{"compound": "ordered Cd₀.₈Hg₀.₂Se₀.₂Te₀.₈", "space_group": "Imm2", "method": "Stillinger-Weber (force field)", "V/N [A^3/atom]": 32.7}
{"compound": "ordered LiBa₀.₅Sr₀.₅Sb(11-20)", "space_group": "P-3m1", "system": "4.8 Å film", "method": "r2SCAN meta-GGA", "ionisation energy [eV]": 3.22}
{"compound": "Hf₂MnRh", "space_group": "P4/mmm", "method": "DFT (PBEsol)", "V/N [A^3/atom]": 15.9}
{"compound": "Zr₂Ti₃Ni₂", "space_group": "C2/m", "system": "silver at the nickel position, 1 in 8", "method": "r2SCAN meta-GGA", "substitution energy [eV]": 1.51}